Computed values

According to MACE-MPA-0 (machine-learned potential), Ti2SeS2Te in P3m1 (remark: doubtful: it includes the strain energy of another functional's geometry) has a mixing energy relative to Ti2Se3Te and Ti2S3Te in the P3m1 structure of -20.26 meV per atom.